Simulation summary

Na3Cl2I [P-3m1, No. 164], neutral Na vacancy (V_Na) (next to 3 Cl and 3 I), 24-atom cell, chemical potentials of the pure elements
functional: SevenNet-0+D3(BJ) (machine-learned potential)
formation energy: 3.06 eV

GaAl3N4 [P-43m], neutral Al vacancy, 32-atom cell, from the pure elements
functional: DFT-PBE
remark: doubtful: it includes the strain energy of another functional's geometry
formation energy: 9.04 eV

Cu2ZnCa3O6 [P2/m, No. 10], neutral interstitial H (H_i), 24-atom cell, chemical potentials of the pure elements
functional: MACE-MPA-0 (machine-learned potential)
formation energy: -0.05 eV

Ti2BaAs2O [P4/mmm, No. 123], neutral interstitial As (As_i), 24-atom cell, chemical potentials of the pure elements
functional: PET-OMat-S (machine-learned potential)
formation energy: 1.47 eV

AlSb [I-4m2, No. 119], neutral Al vacancy (V_Al), in-plane strain: +1.6% biaxial, plane: (001), cell size: 54 atoms, μ_Al at the Al-rich limit
functional: WC
remark: doubtful: it includes the strain energy of another functional's geometry
formation energy: 2.51 eV

GeSb2Te4 [R3m, No. 160], neutral Sb on the Ge site (Sb_Ge), 28-atom cell, chemical potentials of the pure elements
functional: PET-MAD-S 1.6 (machine-learned potential)
remark: doubtful: it includes the strain energy of another functional's geometry
formation energy: 0.02 eV

ordered Ga0.5Al0.5As0.5Sb0.5 [R3m, No. 160], neutral Al on the Ga site (Al_Ga), 28-atom cell, chemical potentials of the pure elements
functional: PBE+D3(BJ)
formation energy: -0.12 eV

CsKTeCl6 [F-43m], neutral Cs vacancy, 36-atom cell, from the pure elements
functional: DFT-PBE
formation energy: 4.72 eV

AlNiY [P-62m, No. 189], neutral Ni on the Al site (Ni_Al), 27-atom cell, chemical potentials of the pure elements
functional: MACE-MPA-0 (machine-learned potential)
formation energy: 0.89 eV

Si13C3 [Pm], neutral Si interstitial, 32-atom cell, Si-rich
functional: DFT (r2SCAN)
remark: doubtful: it includes the strain energy of another functional's geometry
formation energy: 3.54 eV

Ga2InN3 [P3m1, No. 156], neutral Ga on the N site (Ga_N) (site 1 of 6), 36-atom cell, chemical potentials of the pure elements
functional: SevenNet-l3i5 (machine-learned potential)
formation energy: 4.78 eV

AlGa5As6 [P3m1, No. 156], neutral interstitial Al (Al_i), 36-atom cell, chemical potentials of the pure elements
functional: MACE-MPA-0 (machine-learned potential)
formation energy: 1.40 eV

GeTiO4 [Cmmm, No. 65], neutral interstitial Li (Li_i), 24-atom cell, chemical potentials of the pure elements
functional: SCAN
remark: doubtful: it includes the strain energy of another functional's geometry
formation energy: -1.11 eV

HfTi4Se10 [P-3m1], neutral Se vacancy (site 2 of 5), 45-atom cell, from the pure elements
functional: PBE+D3(BJ)
formation energy: 2.41 eV

Ga2Y [P6/mmm, No. 191], neutral Y vacancy (V_Y), supercell of 24 atoms, under gallium-rich conditions
functional: DFT-PBE
formation energy: 1.74 eV

ordered PbHf0.5Ti0.5O3 [Pmm2, No. 25], neutral interstitial Pb (Pb_i), 30-atom cell, chemical potentials of the pure elements
functional: DFT-PBE
remark: doubtful: it includes the strain energy of another functional's geometry
formation energy: 8.17 eV

GaCsTe2 [C2/c, No. 15], neutral Te vacancy (V_Te) (site 5 of 5), 32-atom cell, chemical potentials of the pure elements
functional: DFT-PBEsol
formation energy: 2.20 eV

MoNbS4 [P-6m2, No. 187], neutral Nb on the Mo site (Nb_Mo), 24-atom cell, chemical potentials of the pure elements
functional: PET-MAD-S 1.6 (machine-learned potential)
remark: doubtful: it includes the strain energy of another functional's geometry
formation energy: -0.74 eV

NiCo3Si8 [Pmmm, No. 47], neutral Co vacancy (V_Co) (site 2 of 2), 24-atom cell, chemical potentials of the pure elements
functional: SevenNet-0 (machine-learned potential)
formation energy: 1.91 eV

wurtzite MgO, neutral interstitial Li (Li_i), supercell of 48 atoms, under oxygen-rich conditions
functional: DFT (LDA)
remark: doubtful: it includes the strain energy of another functional's geometry
formation energy: 1.31 eV

GaAg2Li [Fm-3m, No. 225], neutral Ag on the Li site (Ag_Li), 32-atom cell, chemical potentials of the pure elements
functional: DFT-PBEsol
formation energy: 0.93 eV

ordered CsMgBr1.5I1.5 [P-6m2, No. 187], neutral Mg vacancy (V_Mg), 30-atom cell, chemical potentials of the pure elements
functional: PBE+D3
formation energy: 4.93 eV

cubic GaAs, neutral As vacancy (V_As), supercell of 32 atoms, under arsenic-rich conditions
functional: DFT-PBEsol
formation energy: 3.31 eV

Ga3In4As4Sb3 [P1, No. 1], neutral Ga vacancy (V_Ga) (site 2 of 3), 28-atom cell, chemical potentials of the pure elements
functional: SCAN
remark: doubtful: it includes the strain energy of another functional's geometry
formation energy: 2.67 eV

SnHfNb2S8 [P3m1], neutral Nb interstitial, 48-atom cell, from the pure elements
functional: SevenNet-0 (machine-learned potential)
remark: doubtful: it includes the strain energy of another functional's geometry
formation energy: -1.23 eV

Nb2YLaO8 [C2, No. 5], neutral La on the Nb site (La_Nb) (site 2 of 2), 24-atom cell, chemical potentials of the pure elements
functional: SevenNet-0 (machine-learned potential)
formation energy: 3.06 eV

InAgCs2Cl6 double perovskite, neutral Cs vacancy (V_Cs), 30-atom cell, chemical potentials of the pure elements
functional: PET-OMat-S (machine-learned potential)
formation energy: 4.77 eV

WNb2CN2 [Amm2, No. 38], neutral W vacancy (V_W), 30-atom cell, chemical potentials of the pure elements
functional: MACE-MPA-0 (machine-learned potential)
formation energy: 0.28 eV

SnGeSi2O8 [Cmm2], neutral O vacancy (next to 1 Ge and 2 Si), 24-atom cell, from the pure elements
functional: DFT (r2SCAN)
remark: doubtful: it includes the strain energy of another functional's geometry
formation energy: 5.04 eV

ordered Si0.5Sn0.5 [Ama2, No. 40], neutral Sn vacancy (V_Sn) (next to 2 Si and 2 Sn), supercell of 48 atoms, under tin-rich conditions
functional: DFT-PBEsol
formation energy: 0.46 eV

rock-salt CdO, neutral Cd vacancy (V_Cd), supercell of 32 atoms, under cadmium-rich conditions
functional: DFT-PBE
remark: doubtful: it includes the strain energy of another functional's geometry
formation energy: 3.52 eV

kyanite (Al2SiO5) [P-1], neutral O vacancy (site 5 of 10), 32-atom cell, from the pure elements
functional: PBE+D3
remark: doubtful: it includes the strain energy of another functional's geometry
formation energy: 6.90 eV